Formula	Case	Functional	Remark	rms EPR linewidth ΔB_rms (whole pattern, In, Ga and H hyperfine structure) [mT]	Square root of the second central moment of the full EPR spectrum due to In, Ga and H hyperfine interactions without the nucleus contributing most [mT]	Spin participation number divided by the number of atoms in the cell (N ≈ 170)
amorphous InGaZnO4 of low density (5.24 g/cm³)	O vacancy (charge +1; the missing O was bonded to 1 In, 2 Ga and 1 Zn; nearest metals Ga at 1.8 Å, Ga at 1.9 Å, In at 2.7 Å, Zn at 2.9 Å and Zn at 3.7 Å)	HSE06 on r²SCAN geometries	not checked against measurements; a learned potential made the glass; this form is never the stable one in HSE06	73.9	11.1	0.037